PBEsol run on ordered Sc₀.₅In₀.₅N (space group P4/mmm), pressure: 12 GPa finished: cell length a = 3.164 angstrom, lattice constant c = 4.517 angstrom, D_calc = 6.896 g cm⁻³, mean nearest-neighbor separation = 2.237 angstrom, minimum first-shell distance around N = 2.237 angstrom, largest N–ligand distance in the first coordination shell = 2.259 angstrom
MACE-MPA-0 (machine-learned potential) run on Cu₆PtRh (space group P-6m2) finished: V/N = 12.8 Å³/atom
PET-OMAD-S (machine-learned potential) run on LaNb₂O₈Y (space group C2) finished: transverse wave speed c_T in a polycrystalline solid = 2.971 km s⁻¹, Debye characteristic temperature from elastic data = 422.0 K
PBEsol run on C₂SiTa (space group P-4m2) finished: C13 = 148.5 GPa, C33 = 340.0 GPa, C44 = 63.43 GPa, Drude plasma energy ħω_p averaged over directions = 4.688 eV, in-plane Drude plasma frequency = 5.075 eV, bare c-axis plasma frequency ω_p,c = 3.796 eV